{"compound": "pyridine adsorbed on hydroxylated monoclinic HfO2(-111), with 2.3 terminal OH and 2.3 bridging OH per nm²", "system": "non-dissociative adsorption, θ = 0.76 nm⁻²", "method": "r2SCAN+rVV10", "shortest bond from adsorbate N to surface Hf [Å]": 2.41, "largest change in C-N bond length on adsorption [Å]": 0.012}